Calculated properties

Y2Pd4Sn (R-3m)
functional: PET-OMat-S (machine-learned potential)
polycrystalline shear modulus in the Voigt-Reuss-Hill approximation: 25.07 GPa
polycrystalline Young's modulus (Hill): 68.91 GPa
elastic constant C11: 154.7 GPa
elastic constant C12: 107.4 GPa
elastic constant C13: 69.51 GPa
elastic constant C33: 88.53 GPa

Ta3W2Mo2 (P-1), (010) surface, 11.9 Å film
functional: TM
calculated energy band gap: 0.00 eV

TaV2 (P63/mmc)
functional: HSE06
calculated energy band gap: 0.00 eV
measured: band gap = 0 eV (C14, a metal, no gap)

Rb2SrSnTe4 (I-42m)
functional: HSE12s
calculated smallest valence-to-conduction band gap at the same k-point: 1.981 eV

alumina(1 0 0) slab (Cmc2₁), 19.4 Å thick
functional: HSE06
calculated smallest valence-to-conduction band gap at the same k-point: 3.468 eV
measured: bulk Al2O3 (α, R-3c): band gap = 8.8 eV (direct)

In₃Ti₄(101̄0) slab (P6₃/m), 13.8 Å thick
functional: HSE06
work function φ: 3.68 eV

CuNi₄Y₂As₃ (P4̄m2), neutral Y self-interstitial, 30 atoms/cell
functional: r2SCAN+rVV10
DOS within ~0.4 eV of EF: 0.466 states/eV per atom

Al₃CuNi₃ (R3m)
functional: HSE06
remark: doubtful: it includes the strain energy of another functional's geometry
ΔEf: -0.03 eV per atom

ordered LaCuAs₀.₂₅P₀.₇₅ (Imm2)
functional: PET-OMat-S (machine-learned potential)
polycrystalline shear wave velocity: 3.085 km/s
Debye temperature ΘD from the average sound velocity: 371.7 K

SrS3 (P-421m)
functional: PBEsol
total (electronic + ionic) dielectric constant: 14.1

Co₂HfP₂ (P3̄m1)
functional: HSE06
calculated energy band gap: 0.00 eV

AlGaSi2O6 (P31m)
functional: HSE06
electron effective mass: 1.09 mₑ

Cd3Hg4ZnS8 (Pm), neutral Cu interstitial, 32-atom cell, from the pure elements
functional: r2SCAN+SOC
remark: doubtful: it includes the strain energy of another functional's geometry
defect formation energy: 1.51 eV

cubic dititanium carbide, Ba dopant on a Ti site, doped with 12.5% barium
functional: OFR2
DOS within ~0.4 eV of EF: 0.687 states/eV per atom

MgCd5S2Se4 (R3), neutral Cd vacancy (next to 4 Se), 24-atom cell
functional: r2SCAN+D3(BJ)-ATM
total spin moment per cell: 2 μB
maximum spin magnetic moment on a single atom: 0.334 μB

Nb3AlC (Cmcm)
functional: r2SCAN
calculated density: 7.022 g/cc
mean nearest-neighbor separation: 2.296 angstrom
lattice constant a: 3.245 angstrom
unit-cell parameter b: 10.87 angstrom
c lattice constant: 8.517 angstrom
average distance from Al to its 8 nearest neighbors: 2.740 angstrom

Cu₂PdSc₈(1 1 0) slab (C2/m), 13.4 Å thick
functional: PET-MAD-S 1.6 (machine-learned potential)
surface energy σ: 1.57 J m⁻²

RuLi₃O₄ (P2/c), neutral O vacancy (next to 4 Li and 2 Ru), 32 atoms/cell
functional: vdW-DF2
total spin moment per cell: 0.000 μB
maximum spin magnetic moment on a single atom: 1.790 μB

AgRh₂Ba₄ (I4̄2d), In dopant on an Ag site, 1 in every 4 substituted
functional: PBEsol
DOS within ~0.4 eV of EF: 0.513 states/eV per atom

FeRuCaSi₂ (I4̄m2), neutral Ru vacancy, 25 atoms/cell
functional: r2SCAN+rVV10
electron spin polarization in an energy window around EF: -30.38 %
total spin moment per cell: 8.722 μB
maximum spin magnetic moment on a single atom: 2.225 μB

orthorhombic perovskite strontium hafnate (Pnma), Bi dopant on a Hf site, 1 in every 8 substituted
functional: PET-OMat-S (machine-learned potential)
energy of substitution: 8.56 eV

MnCrNb₂(1 1 0) slab (Fm3̄m), 4.3 Å thick
functional: PBEsol
work function φ: 4.48 eV

Ga₂Zr₈BC (P422)
functional: r2SCAN
ΔEf: -0.41 eV per atom

Al₁₀Cu₄Ru (I4/mmm)
functional: HSE06
DOS within ~0.4 eV of EF: 0.306 states/eV per atom